First-principles data

Task: estimate the PBEsol+DMFT result for a substitutional potassium impurity at the lanthanum site in infinite-layer LaNiO<sub>2</sub> (1 in 8).
Answer: highest long-lived on-site d-electron moment in the paramagnetic (PM) phase 0.531 μ_B and max. instantaneous d moment 1.046 μ_B

Task: estimate the r2SCAN result for a neutral hafnium-on-magnesium antisite defect (site 1 of 2) in Mg<sub>3</sub>Hf<sub>2</sub>TaN<sub>6</sub> in C2/m (36-atom cell).
Answer: average outward displacement of the defect's nearest neighbors -0.023 Å and largest host-atom relaxation distance 0.111 Å

Task: estimate the r2SCAN result for a substitutional strontium impurity at the yttrium site in YRhAu<sub>2</sub> in P4/mmm (1 in 8).
Answer: unit-cell parameter a 4.082 Å, c lattice constant 4.379 Å, average bond length at the dopant site (12 nearest neighbors) 3.007 Å and relative change in volume per atom 0.742 %

Task: estimate the r2SCAN+D3(BJ)-ATM result for orthorhombic perovskite ScAlO<sub>3</sub>.
Answer: calculated widest band gap in the vicinity of the Fermi level 5.223 eV and calculated energy of the lowest unoccupied state relative to the highest occupied state 5.223 eV